crystal, symmetry, theory, result
CuScSnSe3, Pnma, r2SCAN shifted to the HSE06 gap, long-wavelength refractive index 3.02; high-frequency dielectric constant 9.15; refractive index at 589 nm 3.59; long-wavelength birefringence 0.147; birefringence value (Δn) at λ = 589 nm 0.239; direct optical absorption onset E_onset at 1 μm⁻¹ 2.15 eV
tetragonal LaNbPO, "P4/nmm, No. 129", r²SCAN, D(EF) 0.47 per eV per atom
La2AuAs, Cmcm, r2SCAN+rVV10, optical absorption per unit volume of a small spherical particle in water between 400 and 700 nm 17 μm²/μm³; optical absorption per unit volume of a small spherical particle in water between 700 and 1350 nm 11 μm²/μm³
monoclinic EuI3O9, "P2_1/c, No. 14", r²SCAN, nearest-neighbour I–O distance 1.81 angstrom; nearest-neighbour Eu–O distance 2.35 angstrom
orthorhombic BaRh2Sn, "Pmmn, No. 59", r²SCAN, Re(ε) at 633 nm 1.3; imaginary part of the dielectric constant at a wavelength of 633 nm 15
Mg2NiZn2, Ibam, r²SCAN, average volume per atom 16.1 A^3/atom
monoclinic C6H24B2CrN2, "C2/c, No. 15", HSE, computed Eg^dir 4.47 eV
orthorhombic SrAgZn, "Imm2, No. 44", r²SCAN, Bader partial charge averaged over Sr sites 1.34 e; Bader partial charge averaged over Ag sites -0.89 e; Bader partial charge averaged over Zn sites -0.45 e